DFT results

CCSD(T)//ωB97X-D3(BJ) predicts that the gas-phase dissociative electron attachment e⁻ + GeO(OH) → Ge(OH) + O⁻ (remark: not checked against measurements) has an Eth (thermochemical, 0 K) of 2.73 eV.
CCSD(T)//ωB97X-D3(BJ) predicts that the gas-phase EI fragmentation SbOF + e⁻ → [SbO]⁺ + F + 2e⁻ (remark: not checked against measurements) has an Eth (thermochemical, 0 K) of 12.69 eV.
r2SCAN-D4//ωB97X-D3(BJ) predicts that the gas-phase dissociative ionization e⁻ + Hf(OEt)2 → Hf(OEt)⁺ + OEt + 2 e⁻ (remark: not checked against measurements; a structure keeps a stray imaginary mode) has an Eth (thermochemical, 0 K) of 10.85 eV.
PBE0-D3(BJ)//ωB97X-D3(BJ) gives the gas-phase DEA reaction AsH2(NCO) + e⁻ → AsH(NCO) + H⁻ (remark: not checked against measurements) an Eth (thermochemical, 0 K) of 2.24 eV.
r2SCAN-D4//ωB97X-D3(BJ) predicts that the gas-phase DEA reaction PbBr2 + e⁻ → PbBr + Br⁻ (remark: not checked against measurements) has an Eth (thermochemical, 0 K) of -0.34 eV.
B2GP-PLYP-D3(BJ)//ωB97X-D3(BJ) predicts that the gas-phase DEA reaction TiCl2(NH2) + e⁻ → TiCl(NH2) + Cl⁻ (remark: not checked against measurements) has an Eth (thermochemical, 0 K) of 1.34 eV.
r2SCAN-D4//ωB97X-D3(BJ) predicts that the gas-phase DEA reaction ZnCl(NiPr2) + e⁻ → Zn(NiPr2)⁻ + Cl (remark: not checked against measurements) has an Eth (thermochemical, 0 K) of 3.41 eV.
ωB97M-V//ωB97X-D3(BJ) gives the gas-phase ion-pair formation e⁻ + TeH(SMe) → TeH⁻ + SMe⁺ + e⁻ (remark: not checked against measurements) an Eth (thermochemical, 0 K) of 9.23 eV.
PBE0-D3(BJ)//ωB97X-D3(BJ) predicts that the gas-phase dissociative electron attachment e⁻ + AlHI2 → AlHI⁻ + I (remark: not checked against measurements) has an Eth (thermochemical, 0 K) of 1.65 eV.
PBE0-D3(BJ)//ωB97X-D3(BJ) predicts that the formation of the N2⁺/W(CO)2⁻ ion pair in electron collisions with free W(CO)2(N2) molecules (remark: not checked against measurements) has an Eth (thermochemical, 0 K) of 15.65 eV.
r2SCAN-D4//ωB97X-D3(BJ) predicts that the gas-phase dissociative ionization e⁻ + GeMe3(SMe) → GeMe3 + SMe⁺ + 2 e⁻ (remark: not checked against measurements) has an Eth (thermochemical, 0 K) of 12.31 eV.
ωB97M-V//ωB97X-D3(BJ) predicts that the gas-phase ion-pair formation e⁻ + Fe(CO) → Fe⁻ + CO⁺ + e⁻ (remark: not checked against measurements; a ground state's spin is unsure; the neutral has a lower form) has an Eth (thermochemical, 0 K) of 14.01 eV.
r2SCAN-D4//ωB97X-D3(BJ) gives the gas-phase DEA reaction CH2BrI + e⁻ → CHBrI + H⁻ (remark: not checked against measurements) an Eth (thermochemical, 0 K) of 3.19 eV.
PBE0-D3(BJ)//ωB97X-D3(BJ) gives the gas-phase dissociative electron attachment e⁻ + EtCHO → CH3CH2CO⁻ + H (parent molecule: propanal) (remark: not checked against measurements) an Eth (thermochemical, 0 K) of 3.41 eV.
PBE0-D3(BJ)//ωB97X-D3(BJ) predicts that the gas-phase dissociative ionization e⁻ + BuPO3H2 → CH3CHCH2CH2P(O)(OH)2⁺ (rearranged) + H + 2 e⁻ (parent molecule: butylphosphonic acid) (remark: not checked against measurements) has an Eth (thermochemical, 0 K) of 9.60 eV.
B2GP-PLYP-D3(BJ)//ωB97X-D3(BJ) predicts that the gas-phase dissociative ionization e⁻ + MoH(CO)5 → Mo(CO)5 + H⁺ + 2 e⁻ (remark: not checked against measurements) has an Eth (thermochemical, 0 K) of 14.94 eV.